DFT (r2SCAN) predicts that WMoP2Sb2 in Cm has a shortest distance from W to its first shell of neighbours of 2.491 Å and a longest distance from W to its first shell of neighbours of 2.806 Å.
DFT (r2SCAN) gives WCr10 in C2/m a shortest distance from W to its first shell of neighbours of 2.526 Å and a longest distance from W to its first shell of neighbours of 2.915 Å.